Crystal, Space group, Method, Result
Sr2Ca2Zn3Si5, P-6m2, r2SCAN, smallest silicon–silicon separation d_min 2.42 angstrom; dNN(Zn–Si) 2.42 angstrom; dNN(Ca–Si) 3.18 angstrom; dNN(Sr–Zn) 3.32 angstrom
tetragonal La2Pt3RhSn4, P-4m2, r2SCAN, dNN(Pt–Sn) 2.62 angstrom; dNN(Rh–Sn) 2.65 angstrom; dNN(La–Rh) 3.49 angstrom
LiO2, Immm, r2SCAN, smallest oxygen–oxygen separation d_min 1.33 angstrom; dNN(Li–O) 2.14 angstrom
trigonal HfTe10Ti4, P-3m1, r2SCAN+rVV10, dNN(Ti–Te) 2.77 angstrom; dNN(Hf–Te) 2.86 angstrom
rhombohedral B6O18Pb8Zn, R-3, r2SCAN, dNN(B–O) 1.38 angstrom; dNN(Zn–O) 2.12 angstrom; dNN(Pb–O) 2.27 angstrom
monoclinic C12H11Br2CuN3, P2_1, r2SCAN+rVV10, dNN(C–H) 1.08 angstrom; dNN(C–N) 1.29 angstrom; smallest carbon–carbon separation d_min 1.38 angstrom; dNN(C–Br) 1.89 angstrom; dNN(Cu–N) 1.96 angstrom; dNN(Cu–Br) 2.48 angstrom
monoclinic CsCuPRb, P2_1/m, r2SCAN+rVV10, dNN(Cu–P) 2.22 angstrom; dNN(Rb–P) 3.47 angstrom; dNN(Cs–Cu) 3.52 angstrom
cubic Laves phase Ir2Pu, -, r2SCAN, smallest iridium–iridium separation d_min 2.67 angstrom; dNN(Pu–Ir) 3.14 angstrom
Ag5(PO4)F2, Amm2, r2SCAN, dNN(P–O) 1.55 angstrom; dNN(Ag–O) 2.19 angstrom; dNN(Ag–F) 2.33 angstrom
EuCd2I6, R-3m, r2SCAN+rVV10, dNN(Cd–I) 3.02 angstrom; dNN(Eu–I) 3.19 angstrom
KNaFe2Br8, P-3, r2SCAN+U+rVV10, dNN(Fe–Br) 2.35 angstrom; dNN(Na–Br) 2.90 angstrom; dNN(K–Br) 3.81 angstrom
tetragonal Fe2O8PaV, I-4m2, r2SCAN+U, dNN(Fe–O) 1.83 angstrom; dNN(V–O) 1.88 angstrom; dNN(Pa–O) 2.08 angstrom
tetragonal AlPdY6, I4/mmm, r2SCAN, dNN(Y–Al) 3.09 angstrom; dNN(Y–Pd) 3.09 angstrom; smallest yttrium–yttrium separation d_min 3.57 angstrom
orthorhombic F2NiO4, Pca2_1, r2SCAN+rVV10, smallest oxygen–oxygen separation d_min 1.21 angstrom; dNN(Ni–F) 1.90 angstrom
monoclinic GeTe4Th4, C2/m, r2SCAN+rVV10, dNN(Th–Ge) 2.91 angstrom; dNN(Th–Te) 3.18 angstrom
Rb2LiGaBi2, Ibam, r2SCAN+rVV10, dNN(Ga–Bi) 2.83 angstrom; dNN(Li–Bi) 3.01 angstrom; dNN(Rb–Bi) 3.63 angstrom
triclinic C16H14O2S, P-1, r2SCAN+rVV10, dNN(H–O) 1.02 angstrom; dNN(C–H) 1.08 angstrom; dNN(C–O) 1.26 angstrom; smallest carbon–carbon separation d_min 1.35 angstrom; dNN(C–S) 1.74 angstrom
PtAlSi, F-43m, r2SCAN, dNN(Pt–Al) 2.51 angstrom; dNN(Pt–Si) 2.51 angstrom
tetragonal Al9Ir2Sr, I4_1/amd, r2SCAN, dNN(Ir–Al) 2.60 angstrom; dNN(Sr–Al) 3.35 angstrom
trigonal BiO6ScW, P-31c, r2SCAN, dNN(W–O) 1.92 angstrom; dNN(Sc–O) 2.09 angstrom; dNN(Bi–O) 2.38 angstrom
orthorhombic Cu6La, -, r2SCAN, smallest copper–copper separation d_min 2.45 angstrom; dNN(La–Cu) 2.91 angstrom
rhombohedral CsH2PtRb, R3m, r2SCAN+rVV10, dNN(Pt–H) 1.65 angstrom; dNN(Rb–H) 2.84 angstrom; dNN(Cs–H) 2.95 angstrom
trigonal C2Sb2Ti3Zr, P3m1, r2SCAN, dNN(Ti–C) 2.17 angstrom; dNN(Zr–C) 2.30 angstrom; dNN(Ti–Sb) 2.88 angstrom
trigonal MoS2Se2Te2W2, P3m1, r2SCAN+rVV10, dNN(W–S) 2.44 angstrom; dNN(W–Se) 2.53 angstrom; dNN(Mo–Te) 2.69 angstrom